Computed values

formula  space group  case  functional  remark  result
OsW2B2  No. 58  r2SCAN-relaxed structure, c < a < b  r²SCAN  -  ballistic conductance per area (across the (111) plane) 0.608 ×10¹⁵ S/m²
beta1-AlCu3  -  -  HSE  not checked against measurements; the lattice has imaginary phonons at 295 K in one or more functionals  ballistic conductance per area (across the (001) plane) 1.04 ×10¹⁵ S/m²; ballistic conductance per area (across the (110) plane) 1.03 ×10¹⁵ S/m²; ballistic conductance per area (across the (111) plane) 1.09 ×10¹⁵ S/m²; ballistic conductance per area (mean over all planes) 1.05 ×10¹⁵ S/m²
ZrLa3Sb5  No. 193  after r2SCAN structural relaxation  r2SCAN + spin-orbit coupling  without dispersion, so weakly bound layers or chains may lie too far apart  ballistic conductance per area (across the (0001) plane) 0.276 ×10¹⁵ S/m²; ballistic conductance per area (across the (10-10) plane) 0.100 ×10¹⁵ S/m²; ballistic conductance per area (across the (11-20) plane) 0.103 ×10¹⁵ S/m²; ballistic conductance per area (across the (10-11) plane) 0.238 ×10¹⁵ S/m²
CaCu5-type YCu5  P6/mmm  r2SCAN structure  LAK  -  ballistic conductance per area (across the (0001) plane) 0.979 ×10¹⁵ S/m²; ballistic conductance per area (across the (10-10) plane) 0.596 ×10¹⁵ S/m²; ballistic conductance per area (across the (11-20) plane) 0.628 ×10¹⁵ S/m²; ballistic conductance per area (across the (10-11) plane) 0.888 ×10¹⁵ S/m²
Ni3P-type Ta3Ge  -  after r2SCAN structural relaxation  r2SCAN + spin-orbit coupling  -  ballistic conductance per area (across the (001) plane) 0.160 ×10¹⁵ S/m²; ballistic conductance per area (across the (100) plane) 0.180 ×10¹⁵ S/m²; ballistic conductance per area (across the (110) plane) 0.180 ×10¹⁵ S/m²; ballistic conductance per area (across the (101) plane) 0.165 ×10¹⁵ S/m²; ballistic conductance per area (across the (111) plane) 0.169 ×10¹⁵ S/m²
BiCu  No. 51  r2SCAN-optimized geometry with lattice parameters b < a < c  r2SCAN + spin-orbit coupling  without dispersion, so weakly bound layers or chains may lie too far apart  ballistic conductance per area (across the (111) plane) 0.336 ×10¹⁵ S/m²
LiMg2Tl  Fm-3m  r2SCAN structure  HSE  the lattice has imaginary phonons at 295 K in one or more functionals  ballistic conductance per area (across the (001) plane) 0.319 ×10¹⁵ S/m²; ballistic conductance per area (across the (110) plane) 0.318 ×10¹⁵ S/m²; ballistic conductance per area (across the (111) plane) 0.315 ×10¹⁵ S/m²
Ta3Ni2Si  Fd-3m  r2SCAN structure  r²SCAN  -  ballistic conductance per area (across the (001) plane) 0.238 ×10¹⁵ S/m²; ballistic conductance per area (across the (110) plane) 0.248 ×10¹⁵ S/m²; ballistic conductance per area (across the (111) plane) 0.254 ×10¹⁵ S/m²
In2PtSr  No. 63  DFT-r2SCAN optimised structure, a_0 < c_0 < b_0  r2SCAN + spin-orbit coupling  -  ballistic conductance per area (across the (111) plane) 0.380 ×10¹⁵ S/m²
D022 TaPd3  I4/mmm  -  TASK  not checked against measurements  ballistic conductance per area (across the (001) plane) 0.438 ×10¹⁵ S/m²; ballistic conductance per area (across the (100) plane) 0.510 ×10¹⁵ S/m²; ballistic conductance per area (across the (110) plane) 0.552 ×10¹⁵ S/m²; ballistic conductance per area (across the (101) plane) 0.495 ×10¹⁵ S/m²; ballistic conductance per area (across the (111) plane) 0.539 ×10¹⁵ S/m²; ballistic conductance per area (mean over all planes) 0.502 ×10¹⁵ S/m²
niobium monosulfide  No. 187  -  r²SCAN  not checked against measurements  ballistic conductance per area (across the (0001) plane) 1.07 ×10¹⁵ S/m²; ballistic conductance per area (across the (10-10) plane) 0.813 ×10¹⁵ S/m²; ballistic conductance per area (across the (11-20) plane) 0.816 ×10¹⁵ S/m²; ballistic conductance per area (across the (10-11) plane) 0.940 ×10¹⁵ S/m²; ballistic conductance per area (mean over all planes) 0.910 ×10¹⁵ S/m²
MgSr  No. 221  after r2SCAN structural relaxation  LAK  -  ballistic conductance per area (across the (001) plane) 0.481 ×10¹⁵ S/m²; ballistic conductance per area (across the (110) plane) 0.552 ×10¹⁵ S/m²; ballistic conductance per area (across the (111) plane) 0.585 ×10¹⁵ S/m²
La2B3Br  No. 187  after r2SCAN structural relaxation  r²SCAN  -  ballistic conductance per area (across the (0001) plane) 0.167 ×10¹⁵ S/m²; ballistic conductance per area (across the (10-10) plane) 0.183 ×10¹⁵ S/m²; ballistic conductance per area (across the (11-20) plane) 0.181 ×10¹⁵ S/m²; ballistic conductance per area (across the (10-11) plane) 0.187 ×10¹⁵ S/m²
orthorhombic palladium monosilicide  -  r2SCAN-optimized geometry with lattice parameters b < a < c  r²SCAN  -  ballistic conductance per area (across the (001) plane) 0.459 ×10¹⁵ S/m²; ballistic conductance per area (across the (100) plane) 0.612 ×10¹⁵ S/m²; ballistic conductance per area (across the (010) plane) 0.496 ×10¹⁵ S/m²; ballistic conductance per area (across the (110) plane) 0.543 ×10¹⁵ S/m²; ballistic conductance per area (across the (101) plane) 0.581 ×10¹⁵ S/m²; ballistic conductance per area (across the (011) plane) 0.502 ×10¹⁵ S/m²
LuPtIn  P-62m  r2SCAN structure  r2SCAN + spin-orbit coupling  -  ballistic conductance per area (across the (0001) plane) 0.553 ×10¹⁵ S/m²; ballistic conductance per area (across the (10-10) plane) 0.304 ×10¹⁵ S/m²; ballistic conductance per area (across the (11-20) plane) 0.310 ×10¹⁵ S/m²; ballistic conductance per area (across the (10-11) plane) 0.538 ×10¹⁵ S/m²
vasilite (Pd16S7)  -  after r2SCAN structural relaxation  HSE  -  ballistic conductance per area (across the (001) plane) 0.236 ×10¹⁵ S/m²; ballistic conductance per area (across the (110) plane) 0.248 ×10¹⁵ S/m²; ballistic conductance per area (across the (111) plane) 0.255 ×10¹⁵ S/m²
FeB-type zirconium monosilicide  -  relaxed using the r2SCAN functional, b the shortest axis and a the longest  HSE  -  ballistic conductance per area (across the (111) plane) 0.231 ×10¹⁵ S/m²
LaSn  Cmcm  r2SCAN structure, axes c < a < b  r2SCAN + spin-orbit coupling  -  ballistic conductance per area (across the (111) plane) 0.378 ×10¹⁵ S/m²
Al3Ru2  No. 139  -  TASK  not checked against measurements  ballistic conductance per area (across the (001) plane) 0.268 ×10¹⁵ S/m²; ballistic conductance per area (across the (100) plane) 0.488 ×10¹⁵ S/m²; ballistic conductance per area (across the (110) plane) 0.514 ×10¹⁵ S/m²; ballistic conductance per area (across the (101) plane) 0.480 ×10¹⁵ S/m²; ballistic conductance per area (across the (111) plane) 0.511 ×10¹⁵ S/m²; ballistic conductance per area (mean over all planes) 0.438 ×10¹⁵ S/m²
Co2CaSi2  No. 139  -  r2SCAN + spin-orbit coupling  not checked against measurements  ballistic conductance per area (across the (001) plane) 0.540 ×10¹⁵ S/m²; ballistic conductance per area (across the (100) plane) 0.424 ×10¹⁵ S/m²; ballistic conductance per area (across the (110) plane) 0.415 ×10¹⁵ S/m²; ballistic conductance per area (across the (101) plane) 0.448 ×10¹⁵ S/m²; ballistic conductance per area (across the (111) plane) 0.423 ×10¹⁵ S/m²; ballistic conductance per area (mean over all planes) 0.460 ×10¹⁵ S/m²
CsCl-type OsTi  -  after r2SCAN structural relaxation  HSE  -  ballistic conductance per area (across the (001) plane) 0.219 ×10¹⁵ S/m²; ballistic conductance per area (across the (110) plane) 0.220 ×10¹⁵ S/m²; ballistic conductance per area (across the (111) plane) 0.221 ×10¹⁵ S/m²
Cu2La  No. 191  -  r2SCAN + spin-orbit coupling  not checked against measurements  ballistic conductance per area (across the (0001) plane) 0.508 ×10¹⁵ S/m²; ballistic conductance per area (across the (10-10) plane) 0.688 ×10¹⁵ S/m²; ballistic conductance per area (across the (11-20) plane) 0.713 ×10¹⁵ S/m²; ballistic conductance per area (across the (10-11) plane) 0.644 ×10¹⁵ S/m²; ballistic conductance per area (mean over all planes) 0.659 ×10¹⁵ S/m²
Re2P  No. 62  r2SCAN-optimized geometry with lattice parameters b < a < c  r2SCAN + spin-orbit coupling  -  ballistic conductance per area (across the (001) plane) 0.538 ×10¹⁵ S/m²; ballistic conductance per area (across the (100) plane) 0.499 ×10¹⁵ S/m²; ballistic conductance per area (across the (010) plane) 0.536 ×10¹⁵ S/m²; ballistic conductance per area (across the (110) plane) 0.519 ×10¹⁵ S/m²; ballistic conductance per area (across the (101) plane) 0.515 ×10¹⁵ S/m²; ballistic conductance per area (across the (011) plane) 0.550 ×10¹⁵ S/m²
Sn3PtBa  No. 107  after r2SCAN structural relaxation  LAK  -  ballistic conductance per area (across the (001) plane) 0.283 ×10¹⁵ S/m²; ballistic conductance per area (across the (100) plane) 0.367 ×10¹⁵ S/m²; ballistic conductance per area (across the (110) plane) 0.364 ×10¹⁵ S/m²; ballistic conductance per area (across the (101) plane) 0.364 ×10¹⁵ S/m²; ballistic conductance per area (across the (111) plane) 0.363 ×10¹⁵ S/m²